Simulation summary

| compound | symmetry | case | theory | result |
|---|---|---|---|---|
| Hf$_3$Pt$_2$ | P-3m1, no. 164 | - | PET-MAD-S 1.6 (machine-learned potential) | frequency of the lowest Γ-point optical mode (negative values denote imaginary frequencies) 55.41 cm^-1 |
| CsCaSb | P4/nmm, no. 129 | - | PET-OMat-S+D3(BJ) (machine-learned potential) | frequency of the lowest Γ-point optical mode (negative values denote imaginary frequencies) 46.78 cm^-1; average κ$_L$ at 300 K 1.605 W/(m K); phonon thermal conductivity κ$_{ph}$ in the plane normal to c at 300 K 1.953 W/(m K); c-axis phonon thermal conductivity κ$_{ph}$ at T = 300 K 0.910 W/(m K); average lattice thermal conductivity of the isotopically pure crystal at 300 K 1.625 W/(m K) |
| Ga$_5$AlN$_2$P$_4$ | P3m1, no. 156 | under biaxial strain of +1.6% in the (11-20) plane | PET-OMat-S+D3(BJ) (machine-learned potential) | frequency of the lowest Γ-point optical mode (negative values denote imaginary frequencies) 48.89 cm^-1 |
| Ti4PtCu | P4/mmm | on the lattice of Ti4PtAg | r²SCAN | frequency of the lowest Γ-point optical mode (negative values denote imaginary frequencies) 80.40 cm^-1 |
| Nb$_2$ZrTiN$_4$ | P3m1, no. 156 | - | PET-OMAD-S (machine-learned potential) | frequency of the lowest Γ-point optical mode (negative values denote imaginary frequencies) 111.3 cm^-1 |
| TaReS$_2$Se$_2$ | P3m1, no. 156 | - | optB88-vdW | frequency of the lowest Γ-point optical mode (negative values denote imaginary frequencies) 22.94 cm^-1 |
| MgCd4SSe4 | Imm2 | - | PBEsol | frequency of the lowest Γ-point optical mode (negative values denote imaginary frequencies) 34.90 cm^-1 |
| ZnMoN$_2$ | P6$_3$/mmc, no. 194 | under biaxial strain of +0.75% in the (10-10) plane | PBEsol | frequency of the lowest Γ-point optical mode (negative values denote imaginary frequencies) 61.62 cm^-1 |